compound & space group & case & method & remark & log₁₀(N$_{vac}$/N$_{host}$) for a trapped S fraction of 0.5 at T = 100 °C & log₁₀(N$_{vac}$/N$_{host}$) for a trapped S fraction of 0.5 at T = 400 °C & log₁₀(N$_{vac}$/N$_{host}$) for a trapped S fraction of 0.5 at T = 800 °C \\
\hline
ScAl & Pm-3m & S trapped at a vacancy of Al & r2SCAN+rVV10 on rescaled r2SCAN geometries & not checked against measurements & -21.2 & -12.2 & -8.0 \\
RhSi & Pnma & one S atom captured by the Si monovacancy & r2SCAN & not checked against measurements & -73.0 & -40.9 & -25.9 \\